Calculated properties

crystal & space group & system & theory & remark & result \\
\hline
bilayer of GaSe-type GaInS2 (S-Ga-In-S from the bottom) on SnS2 midway between AbC AccA and AbC BaaB stacking & - & site letters run upward, cations lowercase and anions uppercase, layers constrained to equal in-plane lattice constants & r²SCAN+rVV10 & not checked against measurements & energy relative to AbC AccA stacking 16.98 meV per unit cell; d$_{int}$ (distance between the layers' facing atomic planes) 3.227 Å; electrostatic potential jump from the vacuum below to the vacuum above -409.9 mV \\
tin ad-atom on a free-standing InSe sheet one layer thick & - & - & r²SCAN+rVV10 + SOC & such values missed their lab check & (0/-) level relative to the valence band maximum 2.19 eV; (0/-) level's depth below the conduction band minimum -0.14 eV; position of the 0/-1 defect transition level relative to E$_{vac}$ -4.05 eV \\
aqueous conversion of [Co(C4H3O6)(H2O)3] (octahedral, singlet, ligand bound by 1 alcohol O and 2 carboxyl O, protonated at alcohol O) to [Co(C4H3O6)(H2O)3] (octahedral, quintet, ligand bound by 1 alcohol OH and 2 carboxyl O, protonated at coordinated alcohol O) & - & ligand, in any protonation state: L-tartrate & PBE0-D3(BJ)/SMD//B3LYP-D4 with no outer waters & not checked against measurements & standard Gibbs energy change at 25 °C 22.8 kJ mol⁻¹ \\
Ge-Ge bond-breaking attack of HF$_2$⁻(aq) on the GeH$_2$(GeH$_3$)-GeH$_3$ cluster model of germanium & - & 2 more waters included explicitly, 1 mol dm⁻³ etchant, proceeds directly with no adduct & LC-ωPBE-D3(BJ)/SMD//B3LYP-D4 & this method missed its lab check & Gibbs energy change ΔG for forming the prereaction complex from the separated reactants at 25 °C 28.9 kJ mol⁻¹; Gibbs energy of the transition state relative to the separated reactants (2 Ge-F bonds form, Ge-Ge breaks and H transfer, 25 °C) 163.4 kJ/mol; Gibbs free energy change from the separated reactants to the product complex at 25 °C 37.8 kJ mol⁻¹ \\
Sb adatom on W(100) & - & - & RPBE & not checked against measurements & E$_b$ of the adatom relative to the free atom (negative = bound) -4.707 eV \\
α-AlF3(01-12) with one added AlF3 unit & - & ligand transfer F* + HI → I* + HF, which hands I to the added Al atom (originally bonded to 5 F), 1.92 nm² cell & r²SCAN+rVV10 & this method missed its lab check on barriers; the barrier may be largely the molecule's release from another site & activation energy from the adsorbed state 1.55 eV; transition state energy with respect to the separated reactants 0.71 eV; E$_{TS}$ − E$_{products}$(ads) 0.76 eV \\
reaction Co(Me-amd)2(g) + 2 SiH4(g) → CoSi2(s) + 2 CH3CHNCH3(g) + 2 HCN(g) + 5 H2(g) & - & Me-amd: N,N'-dimethylacetamidinate & r²SCAN+rVV10//rev-vdW-DF2 & this method missed its lab check, putting depositions too far uphill & electronic energy change of the reaction, ΔE 1.52 eV; Gibbs free energy of reaction at 200 °C and 1 bar partial pressure of each gas -2.69 eV; Gibbs free energy of reaction at 300 °C and 1 bar partial pressure of each gas -3.44 eV; Gibbs free energy of reaction at 400 °C and 1 bar partial pressure of each gas -4.20 eV \\
(10$\bar{1}$4) facet of MgCl$_2$ & - & ligand transfer Cl* + Si(CH3)3(NMe2) → NMe2* + SiCl(CH3)3, which hands NMe2 to a top Mg atom (originally bonded to 5 Cl), 1.56 nm² supercell & RPBE//r²SCAN+rVV10 & r2SCAN+rVV10 missed its lab check on barriers & activation energy from the adsorbed state 2.18 eV; transition state energy with respect to the separated reactants 2.29 eV; E$_{TS}$ − E$_{products}$(ads) 0.30 eV \\
polar Pca2_1 HfO$_2$(111) slab between the (0001) faces of two ruthenium electrodes shorted together & - & 6 cation planes thick, hcp Ru strained to fit the film, abrupt single-domain model, polarization counted from cubic fluorite, polarized from bottom to top, with one O vacancy just under cation plane 3 from the bottom (by its place in the cubic fluorite), on a site that is fourfold in the bulk, one per 45 Å², neutral cell & PBEsol on r²SCAN+rVV10 geometries & not checked against measurements & vacancy formation energy E$_f$ (O$_2$ reference at 0 K, no correction) 6.20 eV \\
Ge-I & - & substitutional Co atom, at the measured lattice, charge 0, spin 1/2, about C3v symmetry, nucleus: Ge with 4 Ge at 2.45 to 2.47 Å, 3.97 Å from the atom with the most spin, mean of 6 alike & PBEsol on HSE06 geometries & another electronic state than HSE06's; may be spin-contaminated & Voronoi spin population of the atom -0.006 electrons \\
P at the coincidence interface of Mo(110) with Ti(0001) & - & one solute atom per 1.05 nm², matched at 15:14 surface cells, rotated by 0.4°, Ti strained by 1.4% and -0.6% & PBEsol & the same calculation in r2SCAN missed its lab check; an idealized interface, with no sites tried inside the Ti; the partner has distorted & change in Griffith work of interfacial separation per solute atom (Rice-Wang, negative if embrittling), solute on the titanium fracture surface 0.69 eV \\
(10$\bar{1}$0) face of AlN whose topmost Al atoms each carry one NH$_2$ and whose topmost N atoms each carry one H & - & band of the Al-N stretch of NH bonded to Al and Hf (one mode per cell) at the reacting site after the step N-H* + Hf(NMe2)4 → N-Hf(NMe2)3* + HNMe2, 0.9 nm² surface cell & r²SCAN+rVV10 & not checked against measurements; noisy force constants; the product may have lower forms & absolute IR intensity A per cell (E-field perpendicular to the surface) 51 km/mol \\
single platinum adatom at the B-type step edge, with its triangular microfacet, on osmium (0001) & - & - & transition-state theory on PBEsol with r²SCAN+rVV10's prefactor & the same calculation in r2SCAN+rVV10 missed its lab check on barriers & per-path rate constant for adatom hopping on the terrace at 25 °C 510000 s⁻¹; per-path rate constant for adatom hopping on the terrace at 100 °C 1.1e+07 s⁻¹; per-path rate constant for adatom hopping on the terrace at 250 °C 3.5e+08 s⁻¹; per-path rate constant for adatom hopping on the terrace at 400 °C 2.4e+09 s⁻¹ \\
amorphous ternary oxide containing indium and zinc in a mole ratio of 5 to 1 & - & O atom (bonded to 3 In; 2.61 Å from the defect) at two interstitial H from a split H2 (charge 0; as one H on metal and a hydroxyl; the metals nearest to either H are In at 1.8 Å, Zn at 2.3 Å, In at 2.6 Å, In at 2.8 Å and In at 3.2 Å) & r2SCAN & such values missed their lab check; a learned potential made the glass & NQCC C_Q for ¹⁷O 4.54 MHz; asymmetry parameter of the nuclear quadrupole interaction 0.49 \\
O vacancy near the amorphous La$_2$O$_3$/amorphous SiO$_2$ interface & - & layer: amorphous La$_2$O$_3$, distance from interface 1: 6.1 Å, bonded atoms: 4 La & HSE06 & one site in one model; the glass itself may hold the carrier; includes a wider rearrangement of the stack; this method missed its lab check & (0/-1) charge transition level above the a-La$_2$O$_3$ VBM 3.94 eV; energy from the 0/-1 transition level up to the amorphous La$_2$O$_3$ CBM 0.78 eV; (0/-1) charge transition level above the a-SiO$_2$ VBM 6.10 eV; energy from the 0/-1 transition level up to the amorphous SiO$_2$ CBM 1.37 eV \\
fluorine-passivated α-Al$_2$O$_3$(0001) with 10.2 fluorine atoms per nm² & - & ligand transfer F* + AlCl2(CH3) → Cl* + AlFCl(CH3), which hands Cl to a top Al atom (originally bonded to 2 O and 2 F), 1.37 nm² supercell & ωB97M-V//r²SCAN+rVV10 & not checked against measurements; the starting site has a lower form & adsorption energy before reaction (negative if bound) -1.65 eV; energy change of reaction, separated reactants to products after desorption -0.07 eV; energy of reaction from the isolated reactants to the adsorbed products, without desorption -1.40 eV; product desorption energy 1.33 eV \\
thermal ALD of Al$_3$Sc on Al/Sc-terminated Al$_3$Sc(111) using Sc(acac)3 followed by Al(CH$_3$)$_3$ & - & doses: 10 Pa for 2 s then 100 Pa for 10 s, with 5 s purges, acac: acetylacetonate & a mean-field microkinetic model on r²SCAN+rVV10//rev-vdW-DF2 (worse than guessing on published processes) & this model missed its lab check; the model has no sink for the precursor's carbon, so any that stays limits growth; the cycles deposit an excess of the co-reactant's metal, with solid C favoured; the co-reactant alone keeps depositing its own metal; not yet steady & net Al loading per cycle at T = 400 °C 35 atoms/nm²; net Sc loading per cycle at T = 400 °C 0.00 atoms/nm² \\
wet chemical oxidation of the Si-Si bond of Si(SiH$_3$)F$_2$-SiH$_3$ (Si cluster model) with aqueous H$_2$O$_2$ & - & stepwise oxidative pathway, 1 M etchant, 2 added explicit waters & r²SCAN-D4/SMD//B3LYP-D4 & this method missed its lab check; the change with temperature is unreliable & log10 of the Eyring rate constant per bond (s⁻¹) at 80 °C and 1 M etchant 5.3 \\
C$_2$H$_6$ adsorbed on θ-CuAl$_2$(101) (Al/Cu-terminated) & - & - & optB88-vdW//rev-vdW-DF2 & the same calculation in rev-vdW-DF2 missed its lab check & chemisorption or physisorption energy (negative if bound) -0.26 eV; formation energy (reference species: CH$_4$(g), H$_2$(g)) 0.46 eV \\
bismuth at the Σ7 (321)[$\bar{1}$11] symmetric tilt grain boundary in fcc copper & - & solute coverage of one atom per 0.96 nm² & r2SCAN & not checked against measurements & free surface segregation energy E$_{seg}$ (bulk Cu substitutional reference, as-cleaved solute site, exothermic negative) -2.67 eV \\
Ni$_2$Al$_3$ & P$\bar{3}$m1, no. 164 & - & RPBE on rescaled r²SCAN geometries & not checked against measurements & ballistic conductance per cross-sectional area of the bulk crystal for [1$\bar{1}$00] transport at room temperature 0.584 ×10¹⁵ S/m² \\
clean Pd(111) surface & - & Cl atom (bonded to 3 Pd of the surface) of the adsorbed product of the step MoCl5 → MoCl4* + Cl*, adsorbate coverage of 0.95 per nm² & r²SCAN+rVV10 & may be in another magnetic state; the product may have lower forms & shortest Cl(adsorbate)–Pd(surface) bond length 2.43 Å; longest Cl–Pd(surf) bond length 2.44 Å; height relative to the topmost heavy atom of the surface before adsorption 1.8 Å \\
the aqueous cleavage of the Si-O bond of Si(GeH3)3-OH (a cluster model of SiGe) by OH⁻ & - & 3 further explicit waters, etchant at 1 mol/L, associative path & LC-ωPBE-D3(BJ)/SMD//B3LYP-D4 & this method missed its lab check & Gibbs energy change ΔG for forming the prereaction complex from the separated reactants at 25 °C -11.9 kJ mol⁻¹; G(TS1) − G(separated reactants) for Si–O bond formation with H transfer at 25 °C 39.1 kJ mol⁻¹; free energy ΔG of the reaction intermediate referenced to infinitely separated reactants (adduct, 25 °C) 19.2 kJ mol⁻¹; Gibbs free energy of TS2 (Si–O bond cleavage with H transfer) relative to the separated reactants at 25 °C 46.6 kJ mol⁻¹; Gibbs free energy change from the separated reactants to the product complex at 25 °C -11.4 kJ mol⁻¹ \\
wurtzite GaN & - & P atom occupying a N lattice site next to a Ga monovacancy, charge -3, Cs symmetry, local vibrational mode: the 2nd highest of 3, in a phonon gap & HSE06 at r²SCAN's lattice & its lab check passed, but had no case like this & harmonic wavenumber ν̃ 426 cm^-1 \\
amorphous In-Ga-Zn oxide (In:Ga:Zn = 1:3:6) & - & In atom (bonded to 5 O; 3.78 Å from the defect) at interstitial H (charge -1; as H on metal; nearest metals Ga at 1.6 Å, Ga at 2.0 Å, Ga at 2.9 Å, In at 3.0 Å and Zn at 3.3 Å) & r2SCAN & such values missed their lab check, which had only other elements; a learned potential made the glass; usually not the lowest form at this charge & nuclear quadrupole interaction constant C_Q(¹¹⁵In) -149 MHz; asymmetry parameter of the nuclear quadrupole interaction 0.52 \\
Ti2AlC & P63/mmc & MAX-phase structure, in tension along [0001], other stresses relaxed & RPBE & - & true stress at 1% tensile strain 2.39 GPa; true stress at 2.5% tensile strain 5.79 GPa; true stress at 5% tensile strain 10.8 GPa; true stress at 7.5% tensile strain 14.9 GPa; true stress at 10% tensile strain 18.1 GPa; true stress at 12.5% tensile strain 20.4 GPa \\
ordered In$_{0.25}$Al$_{0.75}$P & P$\bar{4}$3m, no. 215 & Si atom occupying a P lattice site, alloy with an ordered atomic arrangement & DD-RSH-CAM & this method missed its lab check & (+/0) level relative to the valence band maximum 0.31 eV; (+/0) level's depth below the conduction band minimum 2.24 eV; (0/-) level relative to the valence band maximum 0.80 eV; (0/-) level's depth below the conduction band minimum 1.75 eV \\
elementary step *SiCl$_3$CH$_3$ → *SiCl$_2$CH$_3$ + *Cl on tetragonal-phase MoSi$_2$(110) with mixed Mo/Si termination & - & - & harmonic transition-state theory on optB88-vdW//rev-vdW-DF2 & the same calculation in rev-vdW-DF2 missed its lab check on barriers; the saddle has no imaginary mode on a rigid slab & log10 of the rate constant of the forward reaction in s⁻¹ at 200 °C 7.5; log10 of the rate constant of the forward reaction in s⁻¹ at 300 °C 8.4; log10 of the rate constant of the forward reaction in s⁻¹ at 400 °C 9.0; log10 of the backward rate constant in site⁻¹ s⁻¹ at 300 °C and unit coverages 5.1; reactive sticking coefficient at 300 °C (log10) 0.0 \\
reaction Rh(hfac)(CO)$_2$* → Rh(hfac)(CO)* + CO* on Rh(111) precovered with 15.9 Zn per nm² & - & 1.57 nm² cell, hfac: hexafluoroacetylacetonate & optB88-vdW//rev-vdW-DF2 & the same calculation in rev-vdW-DF2 missed its lab check on clean surfaces' barriers; the barrier may be too high, as the path starts above the reactants' lowest state & activation barrier relative to the adsorbed reactant 0.89 eV; transition-state energy referenced to the vapor-phase reactant -0.31 eV; ΔΔE_TS (covered − clean, each vs. gas phase) 2.73 eV \\
o-HfO$_2$ & Pca2$_1$, no. 29 & N atom occupying an O lattice site next to a Zr atom occupying a Hf lattice site, charge 0, spin 1/2, on the O site with 3 Hf at a mean 2.10 Å, about C1 symmetry, nucleus: O with 3 Hf at 2.04 to 2.14 Å, 2.81 Å from the atom with the most spin & r²SCAN on HSE06 geometries & the electron may be partly the host's own; in a test radical the isotropic part was over 25% off the all-electron value & ¹⁷O isotropic hyperfine coupling constant -10.5 MHz; ¹⁷O dipolar hyperfine coupling T (A∥ = a$_{iso}$ + 2T) -4.43 MHz \\
amorphous 1:3:2 indium-gallium-zinc oxide & - & metal with a share of the trapped electrons at interstitial H (charge -1; with two electrons trapped on metals) & r²SCAN ΔSCF & not checked against measurements; a learned potential made the glass; without the cell's charged background, about 0.2 eV higher per unit of positive charge; some sites may ionize in a larger cell; some sites include a lasting rearrangement of the glass; most sites are probably less stable than at charge +1 & mean In 3d core-level binding-energy shift over 27 In sites (relative to the In mean in the defect-free film) -0.44 eV; lowest In 3d chemical shift from the mean indium binding energy in the defect-free film (27 sites where the atom is indium) -0.90 eV; highest In 3d core-level shift among 27 In sites, relative to the mean In 3d binding energy of the defect-free film 0.10 eV; In 3d core-level shift (CLS) averaged over the 7 sites with 3 O as bonded neighbours and referenced to the mean In binding energy in the defect-free film -0.52 eV; In 3d core-level shift (CLS) averaged over the 13 sites with 4 O as bonded neighbours and referenced to the mean In binding energy in the defect-free film -0.41 eV; In 3d core-level shift (CLS) averaged over the 6 sites with 5 O as bonded neighbours and referenced to the mean In binding energy in the defect-free film -0.42 eV \\
wurtzite BeO & P6$_3$mc, no. 186 & Re atom occupying a Be lattice site & r²SCAN with HSE06 band edges & a further charge may be stable; the carriers may be the host's own; a charge may not be stable & most positive stable charge 4 e \\